hybrid DFT (HSE06) predicts that Ag4CdSi2S7 [Cc] has a calculated direct band gap of 2.69 eV and a calculated band gap including spin-orbit coupling of 2.37 eV.
hybrid DFT (HSE06) predicts that K3Pu2SbTe6 [C2/m] has a calculated direct band gap of 1.97 eV.
r2SCAN+rVV10 gives Cs2PdH2 [I4/mmm] a calculated direct band gap of 1.60 eV.
r2SCAN+rVV10 gives Ca2YAgTe4 [P2/m] a calculated direct band gap of 1.12 eV and a calculated band gap including spin-orbit coupling of 0.64 eV.